First-principles data

At the HSE06 hybrid DFT level, Magnéli phase V8O15 (+1.5% axial strain in the [010] direction) shows a magnetic moment of 0.43 μB/atom.